First-principles data

Task: estimate the SCAN result for a 2D form of ordered In0.5Ga0.5Se (bilayer, 180° twist, Se above a hollow site) (remark: doubtful).
Answer: ionization potential 5.53 eV

Q: What does TASK give for a sheet of VSe2H (two layers, parallel, Se over Se)?
A: The ionization potential is 5.79 eV.

Q: What does HSE06+D3 give for a 2D form of LuOBr (2L, parallel, top-layer Br over bottom-layer Lu)?
A: The ionization potential is 7.99 eV.

Task: estimate the DFT-LDA result for a sheet of GeP (two layers, parallel, P over a deeper P).
Answer: ionization potential 5.29 eV

Task: estimate the r²SCAN+D3(BJ) result for a sheet of GaTeSiAs (two layers, turned 180°, Te over As) (remark: doubtful).
Answer: ionization potential 5.66 eV

Task: estimate the HSE03 result for a 2D form of Sb2SSe2 (parallel bilayer, Se-on-Se stacking).
Answer: ionization potential 5.50 eV

Task: estimate the DFT-LDA result for a 2D form of ordered AgBr0.5I0.5 (remark: doubtful).
Answer: ionization potential 6.22 eV

Task: estimate the r²SCAN+D4 result for a 2D form of Mg2Ga2S5 (2L, θ = 180°, S atop S).
Answer: ionization potential 5.74 eV